crystal, symmetry, case, functional, remark, result
an extra Ga atom in hydrogenated amorphous carbon (a-C:H) with 36% H, -, "charge 0, mean over cells", PBEsol on r2SCAN geometries, not checked against measurements; the glass is a bond-switching model; charge or spin leaves the guest in some cells; a lower path may be missing, activation barrier for moving 10 Å from the ground-state site 2.15 eV
Si on Ti's site in amorphous Ti38B25N37, -, mean over sites, RPBE on r2SCAN geometries, not checked against measurements; a learned potential made the glass, site-substitution energy against elemental bulk Si and Ti 2.96 eV
"clean Si(001)-2×1, strained by −3.0% in its plane", -, "reaction GeH4(g) → GeH3* + H* (dissociative adsorption) at the two atoms of one dimer (bare Si and bare Si), 2.22 nm² cell", r2SCAN+rVV10, -, formed Ge-Si bond length in the final state (FS) 2.37 Å; formed H-Si bond length in the final state (FS) 1.49 Å
"NEtMe2 adsorbed on hydroxylated α-Al2O3(0001), with 15.3 bridging OH per nm²", -, "coverage 0.73 per nm², intact", r2SCAN+rVV10, not checked against measurements, "energy of adsorption, negative when adsorption is favorable -0.73 eV"
"β-Si3N4(0001) (6.0 NH2 nm⁻², 6.0 NH nm⁻²) covered with 2.7 nm⁻² of adsorbed HF", -, "reaction HF(g) → HF(surface, split or whole), 1.50 nm² cell", r2SCAN+rVV10, not checked against measurements, "mean energy change of the reaction on going from zero to this coverage -1.22 eV; coverage-averaged reaction energy, 1.3 nm⁻² → this coverage -1.31 eV"
gas-phase reaction TaCl4(NEt2) → TaHCl4 + EtN=CHMe, -, -, transition-state theory on r2SCAN-D4//PBE0-D3(BJ), not checked against measurements; the saddle lies below the separated products, log10 of the high-pressure-limit unimolecular rate constant k∞ in s⁻¹ at 200 °C -6.4; log10 of the high-pressure-limit unimolecular rate constant k∞ in s⁻¹ at 300 °C -3.0; log10 of the high-pressure-limit unimolecular rate constant k∞ in s⁻¹ at 400 °C -0.5
single Cr atom on freestanding 1H-MoTe2 monolayer with an Te divacancy formed by removing the top and bottom Te atoms of one column, -, "where it lands, in a periodic sheet of 61 atoms", HSE06+rVV10 on r2SCAN+rVV10 geometries, -, "E_HOMO − E_vac (atom side) -4.94 eV; absolute LUMO level on the vacuum scale, atom side -3.79 eV"
C-type Y2O3, -, "Al–H complex (Al(Y)–H(i)), charge +1, C1 symmetry", HSE06 at r2SCAN's lattice, the structure may be metastable in r2SCAN, H-O bond distance at the defect site 0.980 Å; H...O separation between the hydrogen of the defect and the closest acceptor it points towards 1.842 Å; mean separation of the defect's aluminum atom from 4 neighbouring oxygen atoms 1.836 Å
bare Cu(111) surface, -, "reaction triazole → C2H2N3* + H* (by N-H scission; triazole = 1,2,4-triazole), 0.88 nm² cell", optB88-vdW//r2SCAN+rVV10, r2SCAN+rVV10 missed its lab check on barriers, activation barrier from the adsorbed state 1.08 eV; transition-state energy referenced to the reactants at infinite separation 0.28 eV
wurtzite GaN with B on 4.17% of the cation sites, -, "(0001) film at +1% biaxial strain, one quasi-random Ga46B2N48 cell", r2SCAN+rVV10, not checked against measurements, a-axis lattice constant 3.182 Å; lattice parameter c 5.109 Å
Al6Re, Cmcm, Re vacancy, r2SCAN, not checked against measurements; a lower path may exist; may not be converged with the cell's size, "migration volume along c 4.4 Å3; ν* (Vineyard), ∥ c 320 THz; absolute value of the imaginary vibrational frequency at the transition state for the jump along the c axis 1.9 THz"
"near-interface Si dangling bond (back bonds: 2 Si, 1 O) in a HfO2/SiO2/Si(001) stack", -, "0.6 Å into the Si from interface 1, the upper (001) face of Si against SiO2, total charge 0, reaction: Si-H + H′2 → Si-H′ + HH′", HSE06, "one path at one site in one model; more than one step, with one saddle converged; this method missed its lab check", "forward energy barrier 1.81 eV; E_a,rev 2.23 eV"